DFT results

an O vacancy near the interface of amorphous SiO2 on amorphous InGaZnO4 (model 2), 1.8 Å into the amorphous SiO2 from interface 1, total charge +1, reaction: among the atoms of Si-H-Si, a step that breaks In-O, In-O, Zn-O, O-Si and Si-H and forms In-O, In-O, Si-Si and O-H
functional: r2SCAN + harmonic transition-state theory
remark: one path at one site in one model; a more direct path may be much lower; more than one step, with one saddle converged; only H's modes are counted; no tunnelling; not checked against measurements
kinetic isotope effect on the forward rate, hydrogen over deuterium (at 125 °C): 2.3
kinetic isotope effect on the forward rate, hydrogen over deuterium (at 400 °C): 1.8

V_O near the a-Al2O3/a-InGaZn4O7 interface, 1.4 Å into the amorphous InGaZn4O7 from interface 2, total charge 0, reaction: the O vacancy + H2 → 2 H on its cations
functional: r2SCAN + harmonic transition-state theory
remark: one path at one site in one model; the reactants have a lower arrangement; only H's modes are counted; no tunnelling; not checked against measurements
kinetic isotope effect on the forward rate, hydrogen over deuterium (at 125 °C): 3.1
kinetic isotope effect on the forward rate, hydrogen over deuterium (at 400 °C): 2.2

V_O near the a-Al2O3/a-InGaZnO4 interface, 6.4 Å into the amorphous InGaZnO4 from interface 1, total charge +1, reaction: H in the O vacancy → the vacancy + H on a nearby anion
functional: r2SCAN + harmonic transition-state theory
remark: one path at one site in one model; may include a change elsewhere in the stack; only H's modes are counted; no tunnelling; not checked against measurements
kinetic isotope effect on the forward rate, hydrogen over deuterium (at 125 °C): 2.1
kinetic isotope effect on the forward rate, hydrogen over deuterium (at 400 °C): 1.6

an N dangling bond (backed by two Si) near the interface of Si3N4 on Si(001), 3.3 Å into the amorphous Si3N4 from interface 1, total charge 0, reaction: N-H + H′2 → N-H′ + HH′
functional: r2SCAN + harmonic transition-state theory
remark: one path at one site in one model; only H's modes are counted; no tunnelling; not checked against measurements
kinetic isotope effect on the forward rate, hydrogen over deuterium (at 125 °C): 4.0
kinetic isotope effect on the forward rate, hydrogen over deuterium (at 400 °C): 2.7
kinetic isotope effect on the reverse rate, hydrogen over deuterium (at 125 °C): 3.5
kinetic isotope effect on the reverse rate, hydrogen over deuterium (at 400 °C): 2.6

Si(110)/SiO2 interface, Si dangling bond (backed by three Si, a centre of the Pb family) near the interface, 0.9 Å into the Si from interface 1, total charge 0, reaction: Si• + HF → Si-F + H
functional: r2SCAN + harmonic transition-state theory
remark: one path at one site in one model; the released atom ends up bonded, not free; only H's modes are counted; no tunnelling; not checked against measurements
kinetic isotope effect on the forward rate, hydrogen over deuterium (at 125 °C): 6.5
kinetic isotope effect on the forward rate, hydrogen over deuterium (at 400 °C): 2.9
kinetic isotope effect on the reverse rate, hydrogen over deuterium (at 125 °C): 2.2
kinetic isotope effect on the reverse rate, hydrogen over deuterium (at 400 °C): 1.7

Si dangling bond with three C back bonds near the interface of SiO2 on 4H-SiC{0001} polar faces, 0.8 Å into the 4H-SiC from interface 1, the Si face, (0001), of 4H-SiC against SiO2, total charge 0, reaction: Si-H → bare Si + H in a nearby bond
functional: r2SCAN + harmonic transition-state theory
remark: one path at one site in one model; the bonds that change differ from those named; the reactants have a lower arrangement; a lower spin state wasn't relaxed; only H's modes are counted, with one too many at the saddle; no tunnelling; the same calculation in HSE06 missed its lab check
kinetic isotope effect on the forward rate, hydrogen over deuterium (at 125 °C): 1.3
kinetic isotope effect on the forward rate, hydrogen over deuterium (at 400 °C): 1.2

Ge dangling bond back-bonded to three Ge atoms near the GeO2/Ge(001) interface, 0.9 Å into the Ge from interface 1, total charge +1, reaction: Ge-H + H on an anion → bare Ge + H2
functional: r2SCAN + harmonic transition-state theory
remark: one path at one site in one model; a lower spin state wasn't relaxed; only H's modes are counted; no tunnelling; not checked against measurements
kinetic isotope effect on the forward rate, hydrogen over deuterium (at 125 °C): 2.3
kinetic isotope effect on the forward rate, hydrogen over deuterium (at 400 °C): 1.5

an N dangling bond (backed by two Si) near the interface of Si3N4 on the polar faces of Al0.25Ga0.75N, 2.4 Å into the amorphous Si3N4 from interface 2, the N face, (000-1), of Al0.25Ga0.75N against Si3N4, total charge 0, reaction: N• + H2 → N-H + H
functional: r2SCAN + harmonic transition-state theory
remark: one path at one site in one model; an end point may not be fully relaxed; only H's modes are counted; no tunnelling; not checked against measurements
kinetic isotope effect on the forward rate, hydrogen over deuterium (at 125 °C): 4.1
kinetic isotope effect on the forward rate, hydrogen over deuterium (at 400 °C): 2.6

an N vacancy near the interface of Si2N2O on Si(001), 1.4 Å into the amorphous Si2N2O from interface 1, total charge +1, reaction: among the atoms of the N vacancy + H2, a step that breaks N-Si, Si-Si and H-H and forms Si-H and Si-H
functional: r2SCAN + harmonic transition-state theory
remark: one path at one site in one model; a more direct path may be much lower; only H's modes are counted; no tunnelling; not checked against measurements
kinetic isotope effect on the forward rate, hydrogen over deuterium (at 125 °C): 2.4
kinetic isotope effect on the forward rate, hydrogen over deuterium (at 400 °C): 2.1
kinetic isotope effect on the reverse rate, hydrogen over deuterium (at 125 °C): 2.4
kinetic isotope effect on the reverse rate, hydrogen over deuterium (at 400 °C): 1.8